{"formula": "delafossite CuAlO2", "sg": "R-3m", "case": "-1.2% biaxial strain in the (0001) plane", "xc": "rigid-ion Morse (force field)", "strain energy per atom [meV atom⁻¹]": 3.549, "half-trace of the in-plane stress tensor (compression negative) [GPa]": -4.938}